Calculated properties

compound, system, theory, remark, result
dimerized Si₀.₅Ge₀.₅(100)-(2×1) with all dimer atoms singly capped by hydrogen, "etch step (*Si)GeH3 + *Ge-H → *Si + *Ge + GeH4(g) (GeH4 leaving, with a neighbour's H; once the site has reacted with 2 H2), scission of the 2.40 Å bond at the Ge with starting bonds Ge-H 1.53, 1.53, 1.54 Å and Ge-Si 2.40 Å, in-plane cell area 1.22 nm²", HSE06-D3(BJ)//r2SCAN+rVV10 with a ωB97M-V cluster correction, r2SCAN+rVV10 missed its lab check on desorption; may include the relief of strain in an etched pit; one random arrangement of the alloy, reaction energy (to the separated products) 1.81 eV; desorption energy of the gaseous product 0.35 eV
"cleavage of the ring–SiH₂ bond in cyclo[CH(SiH₂)CHCHCHCH]*, giving (Cp)* and SiH₂*, on the (110) face of the tetragonal phase of MoSi₂ terminated by Mo/Si", -, rev-vdW-DF2, not checked against measurements, reaction energy (each species adsorbed separately) 0.12 eV
"ZrCl₄* + SiI₃* → ZrCl₃* + SiClI₃* on Si-terminated ZrSi₂(021), indexed in the c < a < b setting", -, rev-vdW-DF2, this method puts whole depositions too far uphill, reaction energy (each species adsorbed separately) 0.92 eV
non-crystalline AlN, "reaction Al-N + CH3OH → Al-OCH3 + H-N of one molecule with one Al-N bond, reaction at one typical 1.89 Å bond, where the attacked Al has 4 N ligands and the departing N binds 4 Al at 100°, 121° and 122° to that bond", r2SCAN+rVV10, this method missed its lab check on reaction energies; a learned potential made the glass; other bonds change too; the search is unsure in glasses with a metal; the molecule falls apart with no barrier; the attacked bond doesn't fully break, "reaction energy (from the free gas and the empty glass, negative if favourable) 5.14 eV"